Computed values

formula & symmetry & functional & colour CIELAB (L*) & colour CIELAB (a*) & colour CIELAB (b*) & colour CIELAB (C*) \\
\hline
Au$_{2}$VTa$_{2}$ & I4/mmm, #139 & DFT (r2SCAN) & 77 & 0.00 & -2 & 2 \\